Computed values

Compound & Symmetry & Functional & Result \\
\hline
sodium gallium niobium oxide Na8GaNbO8 & C2/m & GGA-PBE & crystal density 2.797 g/cm^3; mean nearest-neighbor separation 2.089 Å; cell length a 11.64 Å; lattice parameter b 4.169 Å; length of lattice vector c 11.62 Å; conventional unit cell angle β 90.55 degrees \\
magnesium titanium chromium oxide MgTi2CrO6 & P1 & PBE+U & net spin moment 0.00 μ_B/atom \\